## clean AlN(10-10), reaction ZnEt2 → ZnEt* + Et* (dissociative adsorption), A = 0.93 nm² per surface cell
r²SCAN+rVV10 results
remark: this method missed its lab check on barriers; a lower path may exist; no saddle was found
activation energy from the start of the reaction path: 0.00 eV

## AlCl adlayer on the Al/Ru-terminated RuAl(110) surface, in-plane cell area 1.01 nm²
rev-vdW-DF2 results
remark: lies above a mixture of thinner and denser layers in rev-vdW-DF2
Φ at 2.0 adsorbates per nm²: 5.62 eV
mean net charge per adsorbate from Bader analysis, coverage 2.0 per nm²: 0.95 e
Φ at 3.9 adsorbates per nm²: 5.94 eV
mean net charge per adsorbate from Bader analysis, coverage 3.9 per nm²: 1.01 e
Φ at 5.9 adsorbates per nm²: 5.41 eV
mean net charge per adsorbate from Bader analysis, coverage 5.9 per nm²: 0.95 e

## N absorbed interstitially just under the Si-terminated NbSi2(10-12) surface, N areal density 1.0 nm⁻², energetically preferred site in the top 2.15 Å of the solid
rev-vdW-DF2 results
smallest of the three nitrogen vibration frequencies in the rigid-lattice approximation: 383 cm^-1
middle of three vibrational eigenfrequencies with only the N atom free to move: 390 cm^-1
N local vibrational mode (LVM) frequency, highest of three, host frozen: 754 cm^-1

## Al_Si defect near the interface of SiO2 with the polar faces of Al0.25Ga0.75N, interface 2 between Al0.25Ga0.75N (N face, (000-1)) and amorphous SiO2, 5.7 Å into the SiO2, 4 O nearest neighbours
hybrid DFT (HSE06) results
remark: one site in one model; includes a wider rearrangement of the stack; involves a charge at which the stack's own anions bond to each other; not converged with the cell's size; this method missed its lab check
effective U for charge state +1: -0.29 eV

## yttrium aluminum garnet (YAG), point defect K_Al, Wyckoff 16a site, 6-fold coordinated by O, mean neighbour distance 1.92 Å
DFT (r2SCAN) results
remark: a lower state may be missing
no. of unpaired electrons for defect charge -1: 1
no. of unpaired electrons for defect charge -2: 0.0

## elementary step AlHI* + * → AlH* + I* on Ni2Al3(10-11) with Al termination
RPBE//rev-vdW-DF2 results
remark: this method puts whole depositions too far uphill
surface reaction energy ΔE, each adsorbate in its own cell: -0.32 eV

## amorphous indium gallium zinc oxide with an atomic ratio of In:Ga:Zn = 2:1:3, O atom (bonded to 2 In and 1 Ga; 2.83 Å from the defect) at interstitial H (charge -1; as a hydroxyl; nearest metals Zn at 2.4 Å, Ga at 2.5 Å, Ga at 2.5 Å, Ga at 2.6 Å and Zn at 3.3 Å)
DFT (r2SCAN) results
remark: such values missed their lab check; a learned potential made the glass; metals trap two of the electrons, and in HSE06 such forms are almost never as stable as charge +1; includes a lasting rearrangement of the glass; the sign means little, as η is near 1
oxygen-17 quadrupolar coupling C_Q: -5.04 MHz
asymmetry parameter η of the electric field gradient tensor: 0.93

## amorphous indium gallium zinc oxide with an atomic ratio of In:Ga:Zn = 3:2:1, In atom (neighbours O at 2.08, 2.09, 2.14 and 2.15 Å; nearest metal Ga at 3.04 Å; 1.94 Å from the defect) at an O vacancy with one H 3.3 Å away (charge 0; as H on metal; the missing O was bonded to 1 Ga and 3 Zn; the metals nearest to the vacant site are Ga at 1.7 Å, In at 1.9 Å, Zn at 2.2 Å, Ga at 3.3 Å and In at 3.8 Å)
LAK on r²SCAN geometries results
remark: not checked against measurements; a learned potential made the glass; the isotropic part lacks core polarization; this form is never the stable one in HSE06
Fermi contact term for ¹¹⁵In: 1499 MHz
smallest-magnitude eigenvalue of the In-115 hyperfine matrix: 1436 MHz
¹¹⁵In A-tensor principal value (middle by absolute value): 1439 MHz
strongest principal hyperfine coupling to the indium-115 nucleus: 1623 MHz

## cubic zinc sulphide, point defect Cr_Zn, most stable geometry for each charge state
DD-r²SCAN results
remark: not checked against measurements
lowest principal value of the defect elastic dipole, q = +1, Fermi energy at the valence-band maximum (expansion positive): 0.4 eV
intermediate principal value of the elastic dipole tensor (positive = expansive) for charge state +1, Fermi level at the VBM: 0.8 eV
largest eigenvalue of the defect force-dipole tensor at charge +1, with the Fermi level at the valence band edge (positive when the defect expands the lattice): 5.0 eV

## monoclinic zirconium dioxide, Si_Zr-Nb_Zr associate, charge -1, spin 1, about C1 symmetry, nucleus: Zr with 7 O at 2.07 to 2.26 Å, 3.45 Å from the atom with the most spin
PBEsol on HSE06 geometries results
remark: hardly checked against measurements for such a metal; the isotropic part lacks core polarization
⁹¹Zr anisotropic hyperfine coupling constant b (A∥ = a + 2b): -0.25 MHz

## zinc-blende GaAs [F-43m], Y on Ga's site, in its lowest form at each charge
hybrid DFT (HSE06) results
triply degenerate eigenvalue of the elastic dipole tensor (q = 0, > 0 for dilatation of the crystal): 9.4 eV

## RhAl [Pm-3m], interstitial Ar, under 1 bar of Ar, if no compound forms
r²SCAN+rVV10 on rescaled r²SCAN geometries results
remark: not checked against measurements; the small cell strains the interstitial, raising its energy
log10 of the equilibrium concentration of dissolved Ar in atoms per host atom at 100 °C: -186.9
log10 of the equilibrium concentration of dissolved Ar in atoms per host atom at 400 °C: -106.4
log10 of the equilibrium concentration of dissolved Ar in atoms per host atom at 800 °C: -69.1

## amorphous oxide of Ga and Zn in the atomic ratio 1:2, O atom (bonded to 4 Zn; 3.16 Å from the defect) at an O vacancy holding one H (charge -1; as H on metal; the missing O was bonded to 4 Zn; nearest metals Zn at 1.8 Å, Zn at 1.8 Å, Zn at 2.0 Å, Zn at 2.2 Å and Ga at 3.1 Å)
HSE06 on r²SCAN geometries results
remark: such values missed their lab check; a learned potential made the glass; it may ionize in a larger cell; metals trap two of the electrons, and in HSE06 such forms are almost never as stable as charge +1
oxygen-17 quadrupolar coupling C_Q: -2.56 MHz

## MoO2Br2(ads) → MoO2Br(ads) + Br(ads) on Mo3Si(110) (Si termination, I precoverage 5.9 nm⁻²), in-plane cell area 1.35 nm²
rev-vdW-DF2 results
remark: this method missed its lab check on clean surfaces' barriers; the barrier may be far too high, as the path may not begin at the reactant's lowest pose; the layer rearranges into a higher form than its reference, and a lower one may exist; only an estimate, as no saddle converged
transition-state energy relative to the gas-phase reactant: -0.33 eV
E_TS(covered) − E_TS(clean), both relative to the gas phase: 2.55 eV

## H-free a-SiO_xC_y with 9 at.% C (cell composition Si42C10O64), reaction Si-O + HBr → Si-Br + H-O of one molecule with one Si-O bond, one site picked for a low-lying TS, d(Si–O) = 1.68 Å, ∠Si–O–Si = 125°, attacked Si bound to 3 O + 1 C, leaving O to 2 Si
PBE0-D3(BJ) on r²SCAN+rVV10 geometries results
remark: barely checked against measurements; the glass is a bond-switching model; probably about 0.2 eV too low, to judge by coupled cluster on molecules
reaction barrier measured from the free molecule and the empty glass: 0.10 eV
activation energy E_a from the lowest-energy pre-reaction state at the bond: 0.65 eV

## single Re atom adsorbed on a suspended 2H-WSe2 monolayer
rev-vdW-DF2 results
remark: the same atoms are lower as another defect; not checked against measurements
binding energy of the free neutral atom to the sheet (positive if bound): 2.23 eV